Simulation summary

formula & system & functional & result \\
\hline
antipolar Pbca HfO$_{2}$ doped with 6.25 cat.% Si that successively fills adjacent cation planes perpendicular to the b axis of the polar phase & Hf$_{30}$Si$_{2}$O$_{64}$ supercell, zero stress & r2SCAN+rVV10 & effective coordination number of Si 4.8; mean bond length of Si 1.766 Å; effective coordination number of Hf 6.8; mean bond length of Hf 2.129 Å; effective coordination number of O 3.2; mean bond length of O 2.086 Å \\
tetragonal (P42/nmc) ZrO2 with Si on 6.25% of the cation sites & clamped to the polar phase's (111) plane at -1% biaxial strain, in its own lowest orientation, one quasi-random Zr30Si2O64 cell & r2SCAN+rVV10 & effective coordination number of Si 4.0; mean bond length of Si 1.674 Å; effective coordination number of Zr 6.4; mean bond length of Zr 2.137 Å; effective coordination number of O 2.9; mean bond length of O 2.077 Å \\